Simulation summary

the reaction Ni(CH3N(CH3)CH2C(CH3)O)(dmap)* → Ni(dmap)* + CH3N(CH3)CH2C(CH3)O* on Ni/Si-terminated NiSi(010) (axes b < a < c) (dmap: 1-dimethylamino-2-propoxide) was studied in r2SCAN+rVV10//rev-vdW-DF2 (remark: the same calculation in rev-vdW-DF2 missed its lab check; the saddle has no imaginary mode on a rigid slab; the surface itself rearranges; an earlier saddle may be higher), where its reaction barrier measured from the adsorbed reactant equals 0.45 eV.